r2SCAN+rVV10 run on intralayer interstitial Pt in free-standing monolayer WSe2 (2H phase) (remark: the same atoms are lower as another defect; not checked against measurements) finished: formation energy of the neutral defect relative to bulk fcc Pt = 4.41 eV
HSE06 run on Si on Hf's site in free-standing monolayer 1T-HfS2 (remark: a lower bound, as the guest's own compounds aren't counted; not checked against measurements) finished: formation energy at q = 0 under hafnium-rich conditions with diamond-cubic silicon as the Si source = 4.33 eV, formation energy at q = 0 under sulfur-rich conditions with diamond-cubic silicon as the Si source = -0.98 eV